We ran PET-MAD-S 1.6 (machine-learned potential) on Mg2ZrO4 (space group Pbam) (remark: without LO-TO splitting) and found that its highest zone-center phonon frequency is 725 cm⁻¹. When rhombohedral ZnCN2 (space group R-3m) (-2.4% equibiaxial strain in (11-20)) is calculated with HSE06, the calculated smallest direct gap is 4.719 eV. When B2 RuAl (uniaxial [111] strain of -4.5%) is calculated with CHGNet 0.3.0 (machine-learned potential) (remark: without LO-TO splitting), the highest zone-center phonon frequency is 240 cm⁻¹. When monoclinic Mg5AsP7 (space group Cm) is calculated with HSE06, the calculated smallest direct gap is 1.229 eV. When tetragonal SnSi9 (space group I-4) is calculated with PET-OMAD-S (machine-learned potential), the shear modulus (Hill average) is 44.11 GPa, the Young's modulus (Hill average) is 112.0 GPa, the elastic constant C11 is 131.2 GPa, the elastic constant C12 is 51.28 GPa, the elastic constant C13 is 59.88 GPa and the elastic constant C33 is 123.9 GPa. We ran PBEsol on hexagonal NbMoCN (space group P-6m2) (remark: without LO-TO splitting) and found that its highest zone-center phonon frequency is 663 cm⁻¹. When orthorhombic SnSi5 (space group Cmc2_1) is calculated with GFN1-xTB (tight binding) (remark: without LO-TO splitting), the highest zone-center phonon frequency is 505 cm⁻¹. When CaInO6I (space group P312) is calculated with GAM, the elastic constant C13 is 43.17 GPa, the elastic constant C33 is 99.25 GPa, the elastic constant C44 is 33.86 GPa, the Poisson's ratio (Hill average) is 0.289, the longitudinal speed of sound in a polycrystal is 5.417 km/s and the transverse speed of sound in a polycrystal is 2.953 km/s. When tetragonal BeZn3S4 (space group I-42m) is calculated with PBEsol, the bulk modulus is 83 GPa. When cubic ZrAgCu4 (space group F-43m) is calculated with PBEsol (remark: without LO-TO splitting), the highest zone-center phonon frequency is 333 cm⁻¹. When Ag3AsS2Te2 (space group C2) is calculated with r²SCAN+SOC, the calculated band gap is 0.51 eV. When cubic Sc6AlFeO2 (space group Fm-3m) is calculated with r2SCAN, the net magnetic moment is 0.20 μB per atom. We ran PBEsol on rhombohedral Ta5V2 (space group R-3m) and found that its density of states within about 0.2 eV of the Fermi level is 1.442 states/eV per atom, its shear modulus (Hill average) is 61.39 GPa, its Young's modulus (Hill average) is 167.3 GPa, its elastic constant C11 is 286.6 GPa, its elastic constant C12 is 161.3 GPa and its elastic constant C13 is 163.8 GPa. When monoclinic ScAlN2 (space group Cm) (at the lattice parameters of ScGaN2) is calculated with PET-MAD-S 1.6 (machine-learned potential) (remark: without LO-TO splitting), the highest zone-center phonon frequency is 715 cm⁻¹. When Ca2MgCo2 (space group Immm) (on the lattice of Ca2MgRh2) is calculated with PBEsol, the mean distance to the nearest neighbour is 2.620 Å and the mean distance from the Co site to its 3 nearest neighbours is 2.573 Å. When tetragonal Mg6CuGa (space group I4/mmm) is calculated with OFR2, the formation energy is -0.03 eV per atom.